Simulation summary

Task: estimate the r2SCAN+D3(BJ) result for C10H6F6N2O2 in P-1 (at 2 GPa).
Answer: longest C bond length in the first coordination shell 1.406 Å and volume strain εV -9.545 %

Q: What does PBEsol give for FePd2 in Pnma?
A: The net spin moment is 1.25 Bohr magnetons per atom.

Task: estimate the r2SCAN result for CuInSi2O6 in R3.
Answer: average electron effective mass 0.37 mₑ

Q: What does WC give for CsMnC3N3 in Fm-3m (-1.5% strain applied along the [111] axis)?
A: The net spin moment is 0.12 Bohr magnetons per atom.

Q: What does AM05 give for Pb3Zn2Se2Te3 in Imm2 (remark: doubtful: it includes the strain energy of another functional's geometry)?
A: The E_form is -0.25 eV atom⁻¹.

Q: What does r2SCAN+rVV10 give for PbGe2Si5 in Pmm2 (under 6 GPa pressure)?
A: The volume per atom is 21.4 A^3/atom.

Task: estimate the LDA result for MnPd in P4/mmm (remark: not the ground state).
Answer: net spin moment 2.10 Bohr magnetons per atom

Q: What does r2SCAN+D3(BJ) give for InBiS in C2/m?
A: The calculated minimum direct band gap is 0.788 eV.

Task: estimate the HSE06 result for HgCN2 in P2_1/c (under 8 GPa pressure).
Answer: calculated minimum direct band gap 2.910 eV

Q: What does r2SCAN give for Sr2GaSiP in P2_1/m?
A: The mean distance between the P site and its first-shell neighbors is 2.286 Å.

Q: What does mBEEF give for Ba2Ni4Zn3Ga in P-4m2?
A: The density of states within about 0.2 eV of the Fermi energy is 0.544 states/eV per atom.

Q: What does PBEsol+SOC give for Y2Co3RuGe4 in P-4m2 (remark: doubtful)?
A: The density of states within about 0.2 eV of the Fermi energy is 0.540 states/eV per atom.

Task: estimate the PBEsol result for In5GaAlP7 in R3m.
Answer: calculated minimum direct band gap 0.613 eV

Q: What does PBEsol give for La2FeIn in P4/mmm?
A: The density of states within about 0.2 eV of the Fermi energy is 1.209 states/eV per atom, the average electron speed at the Fermi level is 2.743 10⁵ m/s, the near-EF spin polarization is -41.11 % and the largest atomic spin magnetic moment is 1.510 μ_B.

Q: What does HSE06 give for Al4As3Sb in P-4m2?
A: The calculated VBM–CBM gap is 1.67 eV.

Task: estimate the BEEF-vdW result for GeSi5 in P2/c.
Answer: calculated VBM–CBM gap 0.70 eV

Q: What does PBEsol give for La4ZnAg2Ga in R-3m (R-3m-type order, 50% pairs of dissimilar atoms)?
A: The E_form is -0.33 eV atom⁻¹.

Task: estimate the BEEF-vdW result for SiO2 in P212121 (+1% biaxial strain in the (010) plane).
Answer: directional harmonic mean hole mass ⟨1/mh*⟩⁻¹ 1.885 mₑ

Q: What does PET-MAD-S 1.6+D3(BJ) (machine-learned potential) give for Y4P3Bi in Pm-3m (at 1 GPa)?
A: The volume per atom is 24.5 A^3/atom.

Task: estimate the vdW-DF-C09 result for Cd4SSeTe2 in I-42m.
Answer: volume per atom 30.8 A^3/atom

Task: estimate the rVV10 result for C22H8S6 in P-1.
Answer: lowest ω_opt(Γ) (< 0 if imaginary) 25.95 cm-1

Q: What does r2SCAN give for Rb2LiCdF6 in Fm-3m?
A: The density of states within about 0.2 eV of the Fermi energy is 0.729 states/eV per atom.

Task: estimate the HSE06 result for Y7Ni2TeSe in Imm2 (uniaxial ε_[001] = +1%, ε⊥ = 0).
Answer: elastic strain energy 0.755 meV per atom and uniaxial stress (tension positive) 0.879 GPa

Q: What does rev-vdW-DF2 give for TaNb5C3S6 in Cm?
A: The density of states within about 0.4 eV of the Fermi energy is 0.291 states/eV per atom.